First-principles data

crystal  symmetry  method  modulus of rigidity [GPa]  modulus of elasticity in tension [GPa]  lab value
Cu$_5$Ni$_4$  No. 164  r2SCAN+rVV10  79  208  -
La2PdCu5  Cmcm  r2SCAN  21  59  -
TiSc$_2$N  No. 71  r2SCAN+rVV10  51  132  -
AlInMgTe$_4$  No. 82  r2SCAN+rVV10  16  41  -
SrCu2Ga  R-3m  r2SCAN+rVV10  30  77  -
SnIr$_2$Dy$_2$  No. 127  r2SCAN  39  106  -
ZnCoFe4O8  R3m  r2SCAN+U  73  193  Co0.5Zn0.5Fe2O4 (alloy, Fd-3m): Young's modulus = 164 GPa (polycrystal, sintered, measured density 5.19 g/cm3)
Ca2Al3Ge  Cm  r2SCAN  33  82  -
Zr15O29(TeO3)  P1  r2SCAN  88  230  -
ZnLa$_4$Te$_3$  No. 65  r2SCAN+rVV10  27  69  -
HoNiAl  P-62m  r2SCAN  37  99  -
TaTi$_3$N$_2$  No. 11  r2SCAN  128  322  -
Al$_5$Ni  No. 140  r2SCAN  60  150  -
TlBiSe2  R-3m  r2SCAN+rVV10  23  58  -
CuGdO$_2$  No. 166  r2SCAN+U+rVV10  31  86  -
CaBaGe  No. 62  r2SCAN  20  49  -
SrB$_4$O$_7$  No. 31  r2SCAN  131  310  -
WTa$_8$  No. 139  r2SCAN+rVV10  76  205  -
DyAsTe  No. 62  r2SCAN+rVV10  50  123  -
MoHf$_5$N$_6$  No. 12  PBEsol  153  392  -
Ca2Pt4Zn3  Cmce  r2SCAN  41  110  -
Ta3Pd  Pm-3n  r2SCAN  96  251  -
CaS$_3$  No. 113  r2SCAN  21  53  -
Sc$_3$GeN  No. 127  r2SCAN  73  183  -